Simulation summary

crystal & space group & case & method & remark & result \\
\hline
monoclinic Ni$_{6}$AuZn$_{5}$ & No. 10 & - & r²SCAN & - & length of lattice vector a 4.230 Å; b 5.458 Å; c-axis lattice parameter 6.321 Å; calculated density 10.10 g/cc; mean nearest-neighbor separation 2.467 Å; conventional unit cell angle β 99.14 ° \\
rhombohedral Mg$_{2}$SeI$_{2}$ & No. 166 & - & r2SCAN+D3(BJ) & - & ΔE$_{f}$ -1.45 eV per atom \\
monoclinic SbSeCl & No. 11 & - & r2SCAN+D3(BJ) & doubtful: it relaxed to a cell whose proportions differ from the given one's by over 8% & computed bandgap energy 1.12 eV \\
monoclinic TaSn$_{2}$S$_{2}$Se$_{4}$ & No. 12 & 2D form, 2-layer slab & HSE06+D3(BJ) & - & computed bandgap energy 0.00 eV \\
hexagonal Hf$_{2}$MoN$_{3}$ & No. 187 & neutral nitrogen vacancy ($\mathrm{V_{N}}$) (site 2 of 3), 48-atom supercell & r2SCAN+D3(BJ) & - & near-Fermi-level density of states (DOS, window half-width ≈ 0.4 eV) 0.481 states/eV per atom \\
trigonal Fe$_{5}$Co(11$\bar{2}$0) surface & No. 164 & film 7.9 angstroms in thickness & r²SCAN & - & net magnetic moment μ 2.60 μ_B/atom \\
monoclinic In$_{2}$AlF$_{6}$(010) surface & No. 12 & film 3.6 angstroms in thickness & r2SCAN+D4 & - & surface energy γ 0.39 J/m2 \\
monoclinic MoGe$_{2}$O$_{6}$(001) surface & No. 15 & film 5.3 angstroms in thickness & HSE06 & - & computed direct band gap 2.959 eV; maximum local spin moment 0.000 Bohr magnetons \\
cubic tricopper silicide(311) surface & No. 221 & film 9.7 angstroms in thickness & BEEF-vdW & - & computed bandgap energy 0.00 eV \\
monoclinic Pt$_{4}$S$_{4}$Se$_{3}$Te & No. 6 & sulfur-site chlorine ($\mathrm{Cl_{S}}$) (site 3 of 4), 1-in-8 replacement & LDA & - & near-Fermi-level density of states (DOS, window half-width ≈ 0.4 eV) 0.275 states/eV per atom \\
tetragonal SrRh$_{2}$SiAs(100) surface & No. 107 & film 4.1 angstroms in thickness & MS-B86bl & - & work function φ 3.77 eV \\
Ni3Au3InSn5 & P3m1 & neutral Ni vacancy (site 1 of 3), 36-atom cell & r²SCAN & - & near-Fermi-level density of states (DOS, window half-width ≈ 0.4 eV) 0.431 states/eV per atom \\
EuBi2O4Br & P4/mmm & neutral Eu-on-Bi antisite, 32-atom cell, from the pure elements & HSE06 & doubtful: it includes the strain energy of another functional's geometry & E$_{f}$ -4.06 eV \\
monoclinic gallium(I) tetrachloroaluminate & No. 14 & - & SCAN+rVV10 & doubtful: it includes the strain energy of another functional's geometry & ΔE$_{f}$ -1.51 eV per atom \\
Sc5Sn3 & P63/mcm & Ge substituting for Sn, 16.7% Ge & r²SCAN & - & near-Fermi-level density of states (DOS, window half-width ≈ 0.4 eV) 0.654 states/eV per atom \\
NbWSnS$_{6}$ & - & sulfur-site selenium ($\mathrm{Se_{S}}$) (next to 2 Nb and 1 W) in a sheet, 1-in-30 replacement & r2SCAN+SOC & - & near-Fermi-level density of states (DOS, window half-width ≈ 0.4 eV) 0.286 states/eV per atom \\
cubic Sc$_{4}$TeSe$_{3}$ & No. 221 & - & PBEsol & - & atomic volume 20.9 Å³/atom \\
Ga4Al2P3As3 & Pm & neutral Al-on-As antisite (site 1 of 3), 24-atom cell & PBEsol & doubtful & total magnetization of the cell 0.155 Bohr magnetons; maximum local spin moment 0.025 Bohr magnetons \\
AgVF6 & C2/m & neutral H interstitial, 32-atom cell, from the pure elements & PBEsol & - & E$_{f}$ -0.16 eV \\
rhombohedral AgInSeTe & No. 160 & - & PBEsol & - & C13 34.46 GPa; C33 67.02 GPa; C44 10.76 GPa; polycrystalline Poisson's ratio ν (Hill average) 0.410; longitudinal wave speed c$_{L}$ in a polycrystal 3.203 km s⁻¹; polycrystalline shear wave velocity 1.252 km s⁻¹ \\
trigonal Sn$_{4}$PtS$_{2}$Se$_{8}$ & No. 156 & neutral selenium vacancy ($\mathrm{V_{Se}}$) (site 7 of 8), 45-atom supercell & SCAN0 & - & computed max. energy gap near E$_{F}$ 1.581 eV; computed energy gap between occupied and unoccupied states 1.581 eV; total magnetization of the cell 0.000 Bohr magnetons; maximum local spin moment 0.000 Bohr magnetons \\
rhombohedral Mg$_{2}$In$_{3}$MnS$_{8}$ & No. 166 & neutral sulfur interstitial ($\mathrm{S_{i}}$), 28-atom simulation cell, with respect to the elemental phases & r²SCAN & - & E$_{f}$ 1.23 eV \\
Y2Sb & P4/nmm & - & GAM & - & computed bandgap energy 0.00 eV \\
monoclinic W$_{2}$SeTe$_{3}$ & No. 10 & 2D form, 4-layer slab & r2SCAN+rVV10 & - & electron affinity χ 3.67 eV \\
trigonal CaMgPt$_{2}$Al$_{2}$(10$\bar{1}$0) surface & No. 164 & film 3.8 angstroms in thickness & MS-B86bl & - & computed bandgap energy 0.00 eV \\
orthorhombic In$_{2}$PAs(100) surface & No. 31 & film 6.3 angstroms in thickness & HISS & doubtful: it includes the strain energy of another functional's geometry & surface energy γ 0.73 J/m2 \\
wolframite-type scandium tantalate & - & scandium-site arsenic ($\mathrm{As_{Sc}}$), 1-in-4 replacement & MN12-SX & - & computed max. energy gap near E$_{F}$ 4.159 eV; computed energy gap between occupied and unoccupied states 4.159 eV \\
tetragonal La$_{2}$PdZnAs$_{2}$O$_{2}$ & No. 115 & arsenic-site sulfur ($\mathrm{S_{As}}$), 1-in-8 replacement & r2SCAN+rVV10+SOC & - & substitution energy -1.21 eV \\
tetragonal RuPtNi$_{2}$Al$_{4}$ & No. 123 & neutral nickel vacancy ($\mathrm{V_{Ni}}$) (site 1 of 2), 32-atom simulation cell, with respect to the elemental phases & PBEsol & - & E$_{f}$ 0.79 eV \\
tetragonal HfZr$_{4}$CN$_{4}$ & No. 107 & zirconium-site niobium ($\mathrm{Nb_{Zr}}$) (site 3 of 4), 1-in-20 replacement & PBEsol & - & near-Fermi-level density of states (DOS, window half-width ≈ 0.4 eV) 0.284 states/eV per atom \\
TiTa3Nb2C3 & P3m1 & neutral C vacancy (site 3 of 3), 36-atom cell & r²SCAN & - & near-Fermi-level density of states (DOS, window half-width ≈ 0.4 eV) 0.469 states/eV per atom \\
hexagonal Ta$_{3}$NbCo$_{12}$ & No. 187 & neutral tantalum-on-cobalt antisite defect ($\mathrm{Ta_{Co}}$) (next to 8 Co, 1 Nb and 3 Ta), 48-atom supercell & r²SCAN & - & near-Fermi-level density of states (DOS, window half-width ≈ 0.4 eV) 0.844 states/eV per atom \\